Task: estimate the DFT (r2SCAN) result for Sn incorporated on the Mg sublattice (Sn_{Mg}) (8-fold site) in GaAg3Mg4 (P4/mmm) (substituted fraction x = 1/16) (remark: doubtful).
Answer: energy of substitution 0.7 eV

Q: What does DFT-PBEsol give for Al substituting for Ga (site 3 of 3) in LaGa3 (C2/m) (1 in 24)?
A: The energy of substitution is 0.2 eV.

Task: estimate the hybrid DFT (HSE06) result for Ge incorporated on the Si sublattice (Ge_{Si}) in Sc3SiC (Pm-3m) (substituted fraction x = 1/7).
Answer: energy of substitution -0.3 eV

Task: estimate the r2SCAN+D3(BJ)-ATM result for Ti incorporated on the In sublattice (Ti_{In}) (next to 3 As and 1 Sb) in ordered InAs0.875Sb0.125 (P-4m2) (substituted fraction x = 1/16) (remark: doubtful: it includes the strain energy of another functional's geometry).
Answer: energy of substitution 0.2 eV